Calculated properties

Task: estimate the HSE06 result for interstitial Y in diamond cubic Si [Fd-3m] (charge 0, spin 3/2, about Td symmetry, nucleus: Si with 4 Si at 2.30 to 2.35 Å, 4.86 Å from the atom with the most spin, mean of 4 alike) (remark: the ground state is unsure; probably depends on the cell's size; the isotropic part lacks core polarization).
Answer: isotropic ²⁹Si hyperfine parameter A_iso -6.41 MHz and anisotropic part b of the silicon-29 hyperfine interaction (where A∥ = a + 2b) 0.15 MHz

Q: What does rev-vdW-DF2 give for the reaction AlH(CH3)Cl* → AlHCl* + CH3* on Al/Ir-terminated IrAl(110) (remark: this method missed its lab check; a bond is so stretched that an adsorbate may be little more than its pieces)?
A: The forward activation barrier from the adsorbed reactant is 0.80 eV.

Q: What does HSE06 on r2SCAN geometries give for an In atom (bonded to 5 O; 2.57 Å from the defect) at interstitial H (charge -1; as H on metal; nearest metals In at 1.7 Å, Ga at 2.4 Å, In at 2.6 Å, In at 3.1 Å and In at 3.2 Å) in amorphous InGaZnO4 (remark: such values missed their lab check, which had only other elements; a learned potential made the glass; usually not the lowest form at this charge)?
A: The ¹¹⁵In nuclear quadrupole coupling constant (C_Q) is -222 MHz.

Q: What does optB88-vdW//rev-vdW-DF2 give for an adlayer of atomic Cl on Ni-terminated δ-Ni2Si(100) (axes b < a < c) (1.05 nm² cell) (remark: not checked against measurements)?
A: The average formation energy per adsorbate with respect to Cl2 gas, 1.0 adsorbates/nm² is -2.14 eV, the average formation energy per adsorbate with respect to Cl2 gas, 1.9 adsorbates/nm² is -2.10 eV, the average formation energy per adsorbate with respect to Cl2 gas, 3.8 adsorbates/nm² is -2.00 eV, the average formation energy per adsorbate with respect to Cl2 gas, 5.7 adsorbates/nm² is -1.94 eV, the average formation energy per adsorbate with respect to Cl2 gas, 7.6 adsorbates/nm² is -1.91 eV and the average formation energy per adsorbate with respect to Cl2 gas, 8.6 adsorbates/nm² is -1.77 eV.

Task: estimate the TASK result for O on As's site with added H near the interface of Al2O3 on As-terminated In0.5Ga0.5As(001) (4.4 Å into the In0.5Ga0.5As from its upper (001) interface with Al2O3, arsenic-terminated (interface 1)) (remark: one site in one model; a metastable level in HSE06; the same calculation in HSE06 missed its lab check).
Answer: Fermi level position above the In0.5Ga0.5As VBM where the stable charge state changes between +1 and 0 0.25 eV

Task: estimate the r2SCAN+rVV10 result for the reaction Al* + 3 F* + 2 HBr(g) → Al vacancy + AlFBr2(g) + 2 HF(g) at a top Al atom (originally bonded to 3 F and 3 O) on α-Al2O3(0001) slab with a fluorinated surface holding 10.2 F per nm² (on a reconstructed surface, cell area 1.37 nm²) (remark: this method missed its lab check on which materials etch; the starting site has a lower form; the surface has many rebuilt forms, and lower ones may exist).
Answer: ΔE_rxn per atom removed (overall reaction) 5.17 eV

Q: What does LDA give for Y-doped rocksalt GaN with 50% of the cation sites substituted (σ = 0, single SQS configuration, Ga24Y24N48) (remark: the same calculation in r2SCAN+rVV10 missed its lab check)?
A: The ΔE relative to wurtzite is 209.2 meV per formula unit.

Q: What does HSE06 give for As on N's site in beta-Si3N4 [P63/m] (charge -3, spin 1/2, on the N site with 3 Si at a mean 1.74 Å, about C1 symmetry, nucleus: Si with 4 N at 1.71 to 1.75 Å, 3.44 Å from the atom with the most spin) (remark: this charge is never the stable one; the isotropic part lacks core polarization)?
A: The isotropic ²⁹Si hyperfine parameter A_iso is -12.3 MHz and the anisotropic part b of the silicon-29 hyperfine interaction (where A∥ = a + 2b) is -1.18 MHz.

Task: estimate the rev-vdW-DF2 result for the bimolecular surface step on Al/Ni-terminated NiAl(110) that takes Ni(tmeda)Cl2* + AlI2* to Ni(tmeda)Cl* + AlClI2* (tmeda: tetramethylethylenediamine) (remark: further bonds break past the saddle).
Answer: Ni-Cl separation at the saddle point for the dissociating bond 2.42 angstrom, Cl-Al bond length in the transition state (forming bond) 3.05 angstrom, TS imaginary mode frequency with a frozen slab (absolute value) 51 cm-1, total net Bader charge of the adsorbed species in the TS geometry -0.30 e and ΔE_ZPE‡ for the forward reaction -0.01 eV

Q: What does RPBE//rev-vdW-DF2 give for bond cleavage in CH3OH* yielding CH3O* and H* on the (0001) facet of Ru after preadsorption of 1.3 C5H4Et per nm² (1.59 nm² of surface per periodic cell) (remark: not checked against measurements)?
A: The reaction energy E_rxn, non-interacting separate adsorbates is -0.05 eV.

Task: estimate the r2SCAN+rVV10 result for a tetragonal (P42/nmc) ZrO2 supercell with 6.25 Y atoms per 100 cation sites and 1.56 compensating vacancies per 100 O sites, with the dopants filling consecutive cation planes stacked along [001] of the polar phase (Zr30Y2O63 supercell, zero stress) (remark: not checked against measurements).
Answer: computed energy band gap (counting any defect levels) 4.46 eV

Task: estimate the ωB97M-V/SMD//B3LYP-D4 result for the second transition state in the aqueous cleavage of the Si-N bond of SiF3-NH2 (a cluster model of silicon nitride) by OH⁻ (3 further explicit waters, etchant at 1 mol/L, associative path; at this point: 2 H transfers).
Answer: Wiberg bond order (WBO) of the silicon–nitrogen bond to the leaving group 0.85, IAO charge on the central Si atom 1.97 e and partial charge on the leaving nitrogen from intrinsic atomic orbital analysis -1.06 e